r2SCAN meta-GGA run on monoclinic HfO2 in P21/c, Si on Hf's site next to Ti on Hf's site, in its lowest form at each charge (remark: not checked against measurements) finished: defect relaxation volume for q = 0 = -3.3 Å^3, rate of change of formation energy with (001) in-plane biaxial tensile strain at charge 0 = 177 meV/%, strain derivative of the defect formation energy under uniaxial tension along [100], charge state 0 = -8 meV/%
r²SCAN with half a core hole run on amorphous In-Ga-Zn-O (In:Ga:Zn = 1:2:1), O atom (neighbours Ga at 2.00 Å (which has 6 O), Zn at 2.02 Å (4 O), In at 2.19 Å (6 O), In at 2.19 Å (5 O)), defect-free quenched configuration #8, spectral broadening 1 eV, measured ZnO peak used as the energy calibration standard (remark: such values missed their lab check; a learned potential made the glass) finished: O K-edge absorption onset at a cross section of 0.25 Mb = 532.00 eV, centroid energy of the O K-edge absorption spectrum between 528 and 548 eV = 538.69 eV, 1st peak energy in O K-XANES (of 4 peaks) = 535.3 eV, hν at the 2nd of 4 O K-edge absorption maxima = 538.2 eV, O K-edge absorption peak energy (3rd of 4 peaks) = 540.1 eV, oxygen K-edge absorption peak energy (4th of 4 peaks) = 545.7 eV
r2SCAN meta-GGA run on amorphous In-Ga-Zn-O (In:Ga:Zn = 5:1:6), In atom (bonded to 5 O at 2.10 to 2.29 Å), pristine, quenched model 6 (remark: such values missed their lab check, which had only other elements; a learned potential made the glass) finished: ¹¹⁵In C_Q = -223 MHz, electric field gradient asymmetry parameter = 0.48
r²SCAN with HSE06 band edges + a polaron self-interaction correction run on ordered In0.25Al0.75As in P-43m, #215, Sn atom occupying an As lattice site (Sn_As), ordered phase of the alloy (remark: may be too deep; a charge may not be stable; this method missed its lab check) finished: E(0/1-) - E_VBM = 0.77 eV, E_CBM - E(0/1-) = 1.38 eV
r2SCAN meta-GGA run on La_Ta substitutional defect in amorphous TaB2, averaged over sites (remark: a learned potential made the glass) finished: net Bader charge of La = 1.24 e, atomic volume of La from Bader analysis = 16.4 Å^3, atomic magnetic moment of La = 0 μ_B, distance between La and the closest atom = 2.45 Å
r²SCAN on an unrelaxed geometry taken from a crystal run on gaseous Zr(C8H14NO2)2(NEt2)2 (C8H14NO2 has SMILES COCCN=C(C)C=C(C)[O-]), from the P21/c polymorph, 4 formula units per primitive cell finished: E[S = 1] − E[S = 0] = 253 kJ mol⁻¹
HSE06 hybrid DFT run on O vacancy in the interfacial region of orthorhombic Hf0.5Zr0.5O2(100) on amorphous Al2O3, z = 4.2 Å into a-Al2O3 (z = 0 at interface 1), bonding neighbors: 3 Al (remark: one site in one model) finished: M_tot (spin) for charge state 0 = 0.00 μ_B, nearest Al–Al spacing across the vacancy for q = 0 = 2.70 Å
r²SCAN+rVV10 run on a free-standing (100) film of 6 cation layers cut from β (C2/m) Ga2O3, indexed on a 12.2 × 3.0 × 5.8 Å cell, 2×1 cell, bare, doped with 1 Si for Ga and 1 N for O per 35 Å² cell, dopants in the second cation layer (remark: not checked against measurements) finished: shortest d(Si–N) = 1.72 Å, change in bond vectors far from the dopant atoms (mean) = 0.01 Å
optB88-vdW//rev-vdW-DF2 run on Mo(NH3)(PF3)3* → Mo(NH2)(PF3)3* + H* on the Mo/N-terminated β-Mo2N(001) surface (remark: this method puts whole depositions too far uphill) finished: ΔEr (each adsorbed species calculated separately) = -1.23 eV
r2SCAN meta-GGA run on Cd(10-10) in P63/mmc, #194, 15.4 Å slab model terminated at a 1.71 Å interplanar gap, reconstruction in a 2.96 Å by 11.61 Å lateral cell, Cd lying 0.79 Å inward of the highest surface atom (remark: may depend on the slab's thickness) finished: Bader effective charge Q = 0.01 e, nearest-neighbor Cd-Cd distance = 2.961 Å
ωB97M-V//r²SCAN+rVV10 run on surface-fluorinated bixbyite Y2O3(111) (F coverage: 3.1 atoms/nm²), reaction Y(NMe2)2* + F* + HNMe2(g) → Y(NMe2)3* + HF(g) at a top Y atom (originally bonded to 3 O and 3 F), 1.94 nm² surface cell (remark: not checked against measurements; a state may be metastable) finished: ΔE_uptake of the ligand = 2.27 eV
DFT (PBEsol) run on alpha-cristobalite SiO2 (101) surface carrying 4.9 × 10¹⁴ single silanols/cm², band of the C-O stretch of CO bonded to Ru (the lower in wavenumber of 2 such; one mode per cell) at the reacting site after the step O-H* + RuCpEt(CO)2 → O-Ru(C5H5)(CO)2* + C2H6, cell area 1.6 nm² (remark: such values missed their lab check in r2SCAN+rVV10; the product may have lower forms) finished: ν̃_harm = 1995 cm-1
DD-r²SCAN run on bixbyite In2O3 in Ia-3, Se on O's site, net spin 0 μB at charge +6 and 1 μB at charge +5 (remark: it has rearranged away from the named sites; one charge is never the lowest (negative U); an unsure charge correction; one vibration describes it poorly; from an extrapolated curve; such values missed their lab check) finished: SHR in charge state +5, from the geometry of charge state +6 = 69
HSE06 ΔSCF on r²SCAN geometries run on ZrSiO4 in I41/amd, #141, vacancy-H pair (V_O–H_i), charge -1, atom: Si with 3 O at 1.68 to 1.70 Å, 1.4 Å from the defect (remark: such values missed their lab check; the frozen core may make Si's shifts 10 to 20% too large) finished: ΔEB(Si 2p) relative to the perfect crystal = -1.74 eV
LAK on r²SCAN geometries run on a-InGaO (In:Ga = 3:1), In atom (bonded to 5 O; 3.44 Å from the defect) at an O vacancy (charge +2; the missing O was bonded to 3 In; nearest metals In at 2.5 Å, In at 2.6 Å, In at 2.9 Å, Ga at 3.1 Å and In at 3.2 Å) (remark: such values missed their lab check, which had only other elements; a learned potential made the glass; includes a lasting rearrangement of the glass) finished: ¹¹⁵In C_Q = -312 MHz
r²SCAN ΔSCF on HSE06 geometries run on amorphous Al2O3 on amorphous InGaZn4O7, O atom (bonded to 3 Zn at 1.97 to 2.10 Å and 1 In at 2.10 Å; 2.9 Å from the defect's centre; 2.9 Å into the amorphous InGaZn4O7 from the interface) at an O vacancy with added N (charge -1; 2.1 Å into the amorphous InGaZn4O7 from the interface) in a stack (remark: atoms' shifts narrowly missed their lab check; one small model of the interface) finished: O 1s CLS vs. the same atom with the defect absent = -0.64 eV
RPBE//rev-vdW-DF2 run on reaction ZrF4(a) + H(a) → ZrF3(a) + HF(a) on Al-terminated (110) D0₂₃-ZrAl3 (remark: this method puts whole depositions too far uphill) finished: ΔEr (each adsorbed species calculated separately) = 2.24 eV
optB86b-vdW on r²SCAN geometries run on W2C in P-31m, #162, Cr_i migration finished: transition-state chromium magnetic moment = 0 μ_B
DFT (PBEsol) run on a single Cu adatom on two layers of pseudomorphic Ni on Ru(0001) (remark: not checked against measurements; the search for paths was incomplete; the adatom is metastable, as it's lower once it enters or rearranges the surface; a saddle lies slightly off the traced path; it's partly embedded in the top layer; the added element's arrangement is assumed) finished: energy barrier for the exchange mechanism with a surface atom = 0.161 eV
binary-encounter-Bethe (BEB) theory on G0W0 levels//ωB97X-D3(BJ) run on gaseous [InH3]2, name: indium trihydride dimer (remark: this method missed its lab check) finished: peak value of the total electron ionisation cross-section Q_ion = 11.1 Å²
HISS run on near-interface N_O in an a-SiO2/a-InGaZnO4 stack, z = 1.3 Å into amorphous SiO2, with z = 0 at interface 1 (remark: one site in one model; the same calculation in HSE06 missed its lab check) finished: Fermi level above the amorphous InGaZnO4 VBM at which charge states +1 and 0 have equal formation energy = 1.35 eV, Fermi level above the amorphous InGaZnO4 VBM at which charge states 0 and -1 have equal formation energy = 2.47 eV
PBEsol on HSE06 geometries run on α-Al2O3, Li atom occupying an Al lattice site (Li_Al), charge -1, spin 1/2, about C1 symmetry, nucleus: Al with 6 O at 1.86 to 2.01 Å, 2.01 Å from the atom with the most spin finished: ²⁷Al nuclear quadrupole coupling constant (NQCC) = 2.94 MHz, local spin population from Voronoi analysis = -0.004 electrons
HSE06 hybrid DFT run on GaAs, vanadium atom occupying a Ga lattice site, charge -1, spin 3/2, about C3v symmetry, nucleus: As with 4 Ga at 2.44 to 2.45 Å, 6.31 Å from the atom with the most spin, mean of 3 alike (remark: rough, as it's sensitive to the k-mesh) finished: quadrupole coupling constant e²qQ/h of ⁷⁵As = -13.1 MHz, asymmetry parameter η = 0.43
harmonic transition-state theory on optB88-vdW//rev-vdW-DF2 run on surface reaction Co(CH2CHCH2)(CO)3(ads) → Co(CH2CHCH)(CO)3(ads) + H(ads) on Co/Si-terminated CoSi(100) initially covered with CH2CHCH2 at 2.6 per nm², surface cell area 1.56 nm² (remark: the same calculation in rev-vdW-DF2 missed its lab check on clean surfaces' barriers; may be too fast, as any rise to the separated fragments isn't counted) finished: log₁₀ of the forward rate constant kf (s⁻¹) at 200 °C = 8.2, log₁₀ of the forward rate constant kf (s⁻¹) at 300 °C = 9.3, log₁₀ of the forward rate constant kf (s⁻¹) at 400 °C = 10.1
HSE06 (partly with r²SCAN force constants) + T-matrix and Boltzmann transport run on β-Si3N4, Bi atom occupying a Si lattice site (Bi_Si), orientationally averaged, 1×10²⁰ cm⁻³ defects in the -1 charge state, Bi displaced on relaxation into an interstitial–vacancy-like pair, without phonon–carrier scattering (remark: the same calculation in r2SCAN missed its lab check on dopants that give free carriers; the defect's scattering is probably a little low; this method makes the pure crystal's conductivity far too high) finished: lattice thermal conductivity at 300 K with defect scattering from force-constant changes only = 87.5 W/m-K
HSE06 on r²SCAN geometries run on amorphous In-Ga-Zn-O (In:Ga:Zn = 1:4:1), Zn atom (bonded to 4 O at 1.92 to 2.24 Å), pristine, quenched model 6 (remark: such values missed their lab check; a learned potential made the glass) finished: ⁶⁷Zn quadrupolar coupling constant C_Q = 47.8 MHz
HSE06 hybrid DFT run on 2H-MoTe2 in P63/mmc, #194, K atom occupying a Mo lattice site (K_Mo) (remark: a further charge may be stable) finished: maximum stable charge state = 0.00 e
r²SCAN+rVV10 run on AlN(10-10) (clean surface), Xe atom (bonded to Al of the surface) of reacted XeF2 (split into Xe (on Al) and 2 × F (on Al)), adsorbed at a surface density of 1.08 × 10¹⁴ per cm² (remark: other products may be lower) finished: length of the Xe-Al bond to the substrate = 2.96 Å, z − z(top heavy atom of the adsorbate-free surface) = 2.7 Å
RPBE run on H diffusion along the Σ5 (210)[001] symmetric tilt grain boundary in fcc Ag (remark: the same calculation in r2SCAN missed its lab check) finished: barrier to interstitial diffusion of H along [001] = 0.16 eV, barrier to interstitial diffusion of H along [1-20] = 0.15 eV
HSE06 ΔSCF run on SiO2 on GaN(1-100), Ga atom (bonded to 3 N at 1.97 to 2.07 Å and 1 Ga at 2.65 Å; 1.9 Å from the defect's centre; 4.5 Å into the GaN from the interface) (the higher in binding energy of 2 such) at an N vacancy (charge -1; 3.4 Å into the GaN from the interface) in a stack (remark: atoms' shifts narrowly missed their lab check; one small model of the interface) finished: Ga 2p XPS chemical shift relative to the average binding energy inside defect-free GaN = -0.89 eV
r2SCAN meta-GGA run on α-In2Se3-type In2Se2Te monolayer ordered Se-In-Te-In-Se upward, in a form with sixfold metals and the middle anion off-centre, on its own relaxed lattice (remark: not checked against measurements) finished: energy relative to the polar phase = -24.54 meV per 5-atom cell
r2SCAN meta-GGA run on InP, N-S pair (N_P–S_P), charge +1, atom: In with 1 N at 2.22 Å, 2 P at 2.56 Å and 1 S at 2.70 Å, 2.2 Å from the defect finished: ground-state Bader charge of In = 1.02 e, change in In Bader charge relative to the perfect crystal = 0.20 e